DFT results

| Crystal | System | Method | Remark | Result |
|---|---|---|---|---|
| a free-standing (101) film of 16 cation layers cut from polar orthorhombic (Pca21) HfO2 | polar axis c, bare, faces named by its polarization as cut | r2SCAN+rVV10 | not checked against measurements; the film left that phase as it relaxed, and what it became depends on the search; the phase may yet survive in DFT; a lower form may have been missed | effective coordination number in cation layer 7, counted from the positively polarized surface 6.6; effective coordination number in cation layer 8, counted from the positively polarized surface 6.5; effective coordination number in cation layer 9, counted from the positively polarized surface 6.7; effective coordination number in cation layer 10, counted from the positively polarized surface 6.8; effective coordination number in cation layer 11, counted from the positively polarized surface 6.8; effective coordination number in cation layer 12, counted from the positively polarized surface 6.8 |
| RP-phase Sr2TiO4 | (001)-oriented film under +2% biaxial strain, space group I4/mmm, axes of the ideal Ruddlesden-Popper cell with a ≤ b, single domain, 0 K, constant strain | DFT-LDA | the same calculation in r2SCAN+rVV10 missed its lab check; functionals disagree on whether it's polar | effective out-of-plane k value over ±1 MV/cm 16.8; field-induced polarization perpendicular to the film at 1 MV/cm 1.40 μC/cm2; stored energy density U (E = 1 MV/cm, out of plane) 0.70 J/cm³ |